Within hybrid DFT (HSE06), GaAl3As2Sb2 (space group C2, No. 5) is found to have a maximum zone-centre phonon frequency ω_max of the modelled cell of 359.1 cm⁻¹ and a ΔH_mix relative to Al2AsSb (I-42d) and Ga2AsSb (I-42d) of 2.342 meV per atom.